La$_6$SiAs$_2$Te$_3$ in No. 12 by r²SCAN+rVV10 → average interband dielectric loss factor ε″ over the 800–2500 nm band 2.7